- bare Ru(0001) slab, reaction [CH3O3S]* + HfCl4 → Cl* + [CH3O3S]HfCl3* at a full inhibitor layer of methanesulfonic acid (bound by MeSO3H → CH3SO3* + ½ H2; 5.7 per nm²), 10 Pa gas pressure, 1.57 nm² cell: transition-state theory on r²SCAN+rVV10 (remark: not checked against measurements; from a constrained structure, not a true saddle; the top may be a constrained point on the way into the layer; with estimated vibrations) base-10 logarithm of the Arrhenius A factor for reaction from the adsorbed precursor state in s⁻¹ at 250 °C 13.2, log10(k/s⁻¹) from the adsorbed state at 250 °C -1.5